Simulation summary

Compound & Symmetry & System & Functional & Remark & Result \\
\hline
otherwise clean GaN(11-20) & - & reaction H2(g) + C2H5* → H* + C2H6(g) (exchange with a surface group; the molecule's H atom bonds to the surface group's C atom, and the rest of the molecule stays on the surface) at a surface Ga atom, a neighbouring N bears H, 1.14 nm² cell & transition-state theory on ωB97M-V//r2SCAN+rVV10 & not checked against measurements & log10 of the rate of crossing the barrier in s⁻¹ (from the gas at 1 Torr, per free site, 700 °C) -5.2; log10 of the rate of crossing the barrier in s⁻¹ (from the gas at 1 Torr, per free site, 900 °C) -3.7; log10 of the rate of crossing the barrier in s⁻¹ (from the gas at 1 Torr, per free site, 1100 °C) -2.6 \\
decomposition of surface-bound NH$_3$ to NH$_2$* and H* on Ru/Si-terminated CsCl-type RuSi (110) & - & - & harmonic transition-state theory on r2SCAN+rVV10//rev-vdW-DF2 & the same calculation in rev-vdW-DF2 missed its lab check on barriers & log10 of the forward rate constant in s⁻¹ (200 °C) -2.8; log10 of the forward rate constant in s⁻¹ (300 °C) -0.2; log10 of the forward rate constant in s⁻¹ (400 °C) 1.7; log10 of the backward rate constant in s⁻¹ (300 °C, per site at unit coverages) 3.9; log10 of the reaction probability per collision from the gas (300 °C) -6.6 \\
surface-fluorinated monoclinic ZrO$_2$($\bar{1}$11) (F coverage: 18.0 atoms/nm²) & - & reaction ZrI2* + F* + HI(g) → ZrI3* + HF(g) at a top Zr atom (originally bonded to already come out onto the surface, 6.4 Å from its site, and has 6 F), in a rebuilt form of the surface, 1.33 nm² cell & r2SCAN+rVV10 & not checked against measurements; a state may be metastable; the surface has many rebuilt forms, and lower ones may exist; the surface is metastable, as it has a lower form & reaction energy of the ligand's uptake 0.36 eV \\
a-In$_2$O$_3$ & - & In atom (neighbours O at 2.10, 2.15, 2.20, 2.21, 2.22 and 2.23 Å; nearest metal In at 3.20 Å; 2.76 Å from the defect) at interstitial H (charge +1; as a hydroxyl; nearest metals In at 2.5 Å, In at 2.5 Å, In at 2.6 Å, In at 2.7 Å and In at 2.8 Å) & r2SCAN & such values missed their lab check, which had only other elements; a learned potential made the glass & quadrupole coupling C_Q of ¹¹⁵In -123 MHz; field-gradient asymmetry η 0.45 \\
gas-phase reaction Si(NMe2)3(NC4H8) → Si(NMe2)3 + NC4H8 & - & NC4H8: pyrrolidino & r2SCAN-D4//PBE0-D3(BJ) & not checked against measurements & bond dissociation enthalpy at 298 K 366.3 kJ/mol \\
diamond-cubic Ge & Fd-3m & B on Ge's site next to interstitial O, at the measured lattice, charge -1, atom: B with 1 O at 1.37 Å and 3 Ge at 2.15 to 2.17 Å, part of the defect & PBEsol ΔSCF on r2SCAN geometries & such values missed their lab check, which had only other elements; one k-point can split like atoms by about 0.3 eV & core-level B 1s binding-energy shift (relative to B on Ge's site at charge -1) 0.53 eV \\
α-quartz SiO2(0001) with 9.7 geminal silanols per nm² & - & etch step (*O)2Si(OH)2 + H2O(g) → (*O)Si(OH)3 + *OH (H2O breaking the Si-O back bond, with a neighbouring group of the surface as the proton's relay), 1.44 nm² cell & HSE06-D3(BJ)//r2SCAN+rVV10 & r2SCAN+rVV10 missed its lab check on barriers; a higher saddle may lie on the way & activation barrier (from the adsorbed state) 2.09 eV; transition-state energy (relative to the separated reactants) 1.56 eV; reverse barrier 0.61 eV \\
amorphous InGaZnO4 of low density (4.75 g/cm³) & - & O atom (bonded to 1 Ga and 2 Zn; 2.92 Å from the defect) at interstitial H (charge +1; as a hydroxyl; nearest metals Zn at 2.4 Å, Ga at 2.5 Å, Zn at 2.7 Å, Zn at 3.3 Å and Zn at 3.3 Å) & LAK on r2SCAN geometries & such values missed their lab check; a learned potential made the glass; includes a lasting rearrangement of the glass & quadrupole coupling C_Q of ¹⁷O 5.34 MHz \\